Simulation summary

crystal  space group  system  functional  remark  result  observed
PtCo2Pd  P4mm  lattice parameters set to FeCo2Pd values  vdW-DF-cx  -  DOS near E_F (about ±0.2 eV) 0.985 states/eV per atom; average v_F 3.707 10⁵ m/s; spin polarization around the Fermi energy -36.70 %; largest local spin magnetic moment μ_spin 1.713 μ_B  -
LuBi3O4Br4  I4mm  -  rVV10  -  calculated E_gap 2.27 eV  -
CaGeO3 perovskite  Pnma  [001] axis strained by +1%, remaining dimensions unchanged  DFT (r2SCAN)  -  static k value 19.1  CaGeO3 (perovskite, Pnma): static permittivity 25 (approximate, decompressed high-pressure phase, infrared reflectivity)
H2AsPZrO6  P3  -  DFT (LDA)  -  static k value 9.2  -
MgYNO  P4/mmm  -  LAK  -  mean atomic volume 12.9 Å^3/atom  -
Ba2SrGa2  P-3m1  -  DFT (PBEsol)  -  bulk elastic modulus 19 GPa  -
Cd3GeN  Pm-3m  -  DFT (r2SCAN)  -  min. optical phonon freq. at Γ (imag. as negative) -36.14 cm⁻¹  -
BaSr3Mg2AsP3  Cm  -  DFT (r2SCAN)  -  electron effective mass m* 0.43 m0  -
B2 PdIn  -  [111] axis strained by +2.25%, remaining dimensions unchanged  hybrid DFT (HSE06)  without LO-TO splitting  highest Γ-point phonon frequency 136 cm⁻¹  -
Ag4S3O3  P1  (100) plane strained biaxially by +2%, remaining dimensions unchanged  DFT (PBEsol)  -  min. optical phonon freq. at Γ (imag. as negative) 74.18 cm⁻¹  -
ZrAgGa  P-6m2  -  DFT (PBEsol)  -  second-order elastic constant C13 85.11 GPa; second-order elastic constant C33 159.1 GPa; second-order elastic constant C44 61.65 GPa; isotropically averaged Drude plasma energy 4.136 eV; unscreened plasma energy in the basal plane 3.068 eV; c-axis unscreened plasma energy 5.700 eV  -
HfS3  P2_1/m  +5.4% [100]/[010] shear strain  DFT (LDA)  -  calculated E_gap 0.64 eV  unstrained HfS3 (ZrSe3 type, P21/m): optical gap 2.8 eV (optical absorption)